First-principles data

Formula & Space group & Functional & Result \\
\hline
GaVF4 & C2/c & r2SCAN+U & nearest neighbours (V–F) 1.92 Å; nearest neighbours (Ga–F) 2.22 Å \\
AlAg$_4$ & P2$_1$3, #198 & r²SCAN & nearest neighbours (Ag–Al) 2.61 Å \\
SrCaN & C2/m & r2SCAN+rVV10 & nearest neighbours (Ca–N) 2.41 Å; nearest neighbours (Sr–N) 2.59 Å \\
Nd10Au3As8O10 & I4/m & r²SCAN & nearest neighbours (Nd–O) 2.32 Å; nearest neighbours (As–As) 2.55 Å; nearest neighbours (Au–As) 2.57 Å \\
Al$_2$ZnPtLa & P4/nmm, #129 & r²SCAN & nearest neighbours (Pt–Al) 2.49 Å; nearest neighbours (Zn–Al) 2.62 Å; nearest neighbours (La–Al) 3.29 Å \\
Na2NbS3 & P-1 & r²SCAN & nearest neighbours (Nb–S) 2.41 Å; nearest neighbours (Na–S) 2.74 Å \\
InCuSc & P$\bar{6}$m2, #187 & r²SCAN & nearest neighbours (Cu–In) 2.59 Å; nearest neighbours (Sc–In) 3.06 Å \\
NpRb$_2$F$_6$ & Cmcm, #63 & r²SCAN & nearest neighbours (Np–F) 2.19 Å; nearest neighbours (Rb–F) 2.89 Å \\